crystal, system, method, remark, result
neutral Cs atom interacting with a neutral Pt atom in vacuum, "lowest electronic state found, head-on collision, by centre-of-mass energy", scalar-relativistic PBE0, not checked against measurements, closest-approach distance at 300 eV 1.030 angstrom; closest-approach distance at 1000 eV 0.774 angstrom; closest-approach distance at 3000 eV 0.570 angstrom
neutral Al atom interacting with a neutral Ti atom in vacuum, "lowest electronic state found, head-on collision, by centre-of-mass energy", scalar-relativistic MP2, not checked against measurements, closest-approach distance at 1 eV 1.969 angstrom; closest-approach distance at 3 eV 1.701 angstrom; closest-approach distance at 10 eV 1.451 angstrom; closest-approach distance at 100 eV 0.921 angstrom; closest-approach distance at 300 eV 0.649 angstrom; closest-approach distance at 1000 eV 0.4281 angstrom
neutral Al atom interacting with a neutral Ba atom in vacuum, "lowest electronic state found, head-on collision, by centre-of-mass energy", scalar-relativistic r2SCAN, not checked against measurements, closest-approach distance at 1000 eV 0.553 angstrom; closest-approach distance at 3000 eV 0.3713 angstrom
neutral Rb atom interacting with a neutral In atom in vacuum, "lowest electronic state found, head-on collision, by centre-of-mass energy", scalar-relativistic PBE0, not checked against measurements, closest-approach distance at 1000 eV 0.682 angstrom; closest-approach distance at 3000 eV 0.4796 angstrom
neutral Sr atom interacting with a neutral Y atom in vacuum, "lowest electronic state found, head-on collision, by centre-of-mass energy", scalar-relativistic ωB97M-V, not checked against measurements, closest-approach distance at 1000 eV 0.640 angstrom; closest-approach distance at 3000 eV 0.4592 angstrom
an isolated pair of neutral Al and Pd atoms, "lowest electronic state found, head-on collision, by centre-of-mass energy", scalar-relativistic LDA, not checked against measurements, closest-approach distance at 1000 eV 0.520 angstrom; closest-approach distance at 3000 eV 0.3507 angstrom
neutral Te atom interacting with a neutral Bi atom in vacuum, "lowest electronic state found, head-on collision, by centre-of-mass energy", scalar-relativistic Hartree-Fock, not checked against measurements, closest-approach distance at 300 eV 1.062 angstrom; closest-approach distance at 1000 eV 0.794 angstrom; closest-approach distance at 3000 eV 0.580 angstrom
an isolated pair of neutral Si and Pt atoms, "lowest electronic state found, head-on collision, by centre-of-mass energy", scalar-relativistic Hartree-Fock, "not checked against measurements; lacks spin-orbit coupling, which matters here", closest-approach distance at 1 eV 1.716 angstrom; closest-approach distance at 3 eV 1.641 angstrom; closest-approach distance at 10 eV 1.488 angstrom; closest-approach distance at 30 eV 1.292 angstrom; closest-approach distance at 100 eV 1.044 angstrom; closest-approach distance at 300 eV 0.811 angstrom